## hexagonal AlBaGe (space group P63/mmc, no. 194), La-on-Ba substitution (site 1 of 2), 1 out of 16
r²SCAN results
density of states within about 0.4 eV of the Fermi level: 0.436 states/eV per atom

## Y2CrAgC (space group P4/mmm), Lu substituting for Y, 1 in 12
GGA-PBEsol results
density of states within about 0.4 eV of the Fermi level: 0.581 states/eV per atom
spin polarisation near the Fermi level: -16.06 %
net spin moment of the cell: 13.74 μB
largest spin moment on one atom: 1.946 μB

## hexagonal Ni2Pd3La (space group P6/mmm, no. 191)
HSE06 results
density of states within about 0.4 eV of the Fermi level: 0.554 states/eV per atom

## hexagonal InAu6Mg (space group P-6m2, no. 187), neutral In interstitial, supercell size: 24 atoms
r²SCAN results
density of states within about 0.4 eV of the Fermi level: 0.243 states/eV per atom

## tetragonal In2AuTi (space group P4/mmm, no. 123), neutral Ti-site vacancy, supercell size: 32 atoms
GGA-PBEsol results
density of states within about 0.4 eV of the Fermi level: 0.558 states/eV per atom

## rhombohedral InScTe2 (space group R3m, no. 160), neutral interstitial H atom, supercell size: 28 atoms
GGA-PBEsol results
density of states within about 0.4 eV of the Fermi level: 0.151 states/eV per atom

## tetragonal Pd2Ca3 (space group P4/mbm, no. 127), neutral interstitial B atom, supercell size: 30 atoms
r2SCAN+SOC results
density of states within about 0.4 eV of the Fermi level: 0.461 states/eV per atom

## orthorhombic Ir2WV (space group Imma, no. 74)
GGA-PBEsol results
density of states within about 0.4 eV of the Fermi level: 0.707 states/eV per atom

## orthorhombic Al3Ti2Hf2 (space group Cmmm, no. 65), neutral Al antisite on the Hf site, supercell size: 28 atoms
LDA results
density of states within about 0.4 eV of the Fermi level: 0.671 states/eV per atom

## tetragonal Au3PdLa2Ge4 (space group P4mm, no. 99), Ag-on-Au substitution (5-fold site), 1 out of 12
r²SCAN results
density of states within about 0.4 eV of the Fermi level: 0.371 states/eV per atom

## orthorhombic In8P7As (space group Pmmm, no. 47), neutral interstitial Li atom, supercell size: 32 atoms
HSE06 results
density of states within about 0.4 eV of the Fermi level: 0.328 states/eV per atom

## monoclinic AlCu5Ni2Pt2 (space group C2, no. 5), Au-on-Cu substitution (next to 2 Al, 6 Cu, 2 Ni and 2 Pt), 1 out of 15
r2SCAN+rVV10 results
density of states within about 0.4 eV of the Fermi level: 0.515 states/eV per atom